First-principles data

With PET-OMat-S (machine-learned potential), we obtain for Cu₂ZnTiS₂Se₂ in P1 a heat of formation of -0.67 eV atom⁻¹. With WC, we obtain for ordered Mg₀.₅Zn₀.₅S₀.₇₅Se₀.₂₅ in R3m (remark: doubtful: it includes the strain energy of another functional's geometry) a heat of formation of -1.08 eV atom⁻¹. Calculations on Ge₃S₂Te₄ in P3m1 with HSE06+D3(BJ) (remark: doubtful: it includes the strain energy of another functional's geometry) yield a heat of formation of 0.02 eV atom⁻¹. Calculations on Sr₂Zn₇Al in P4̄m2 with HSE06 hybrid DFT yield a heat of formation of -0.20 eV atom⁻¹. With BEEF-vdW, we obtain for PtBiS in P2₁3 a heat of formation of -0.30 eV atom⁻¹. With DFT (PBEsol), we obtain for BeZn3Cd6S2Te8 in P1 a heat of formation of -0.42 eV atom⁻¹. Calculations on Ca2Ir4InGe3 in P-4m2 with AM05 (remark: doubtful: it includes the strain energy of another functional's geometry) yield a heat of formation of -0.52 eV atom⁻¹. Calculations on CaAgAs2 in P4/nmm with HSE06 hybrid DFT (remark: doubtful: it relaxed to a cell whose proportions differ from the given one's by over 8%) yield a heat of formation of -0.47 eV atom⁻¹. With DFT-LDA, we obtain for Cs2LiRhF6 in Fm-3m a heat of formation of -2.56 eV atom⁻¹. Calculations on HfPdNiAl in F4̄3m with RPA@r2SCAN yield a heat of formation of -0.67 eV atom⁻¹. Calculations on Rb₂LiCrI₆ in P3̄m1 with r2SCAN meta-GGA yield a heat of formation of -1.37 eV atom⁻¹. Calculations on Nb₃V₃Fe₂ in Fmmm (Fmmm-type order, 50% pairs of dissimilar atoms) with PET-OMat-S (machine-learned potential) yield a heat of formation of 0.02 eV atom⁻¹.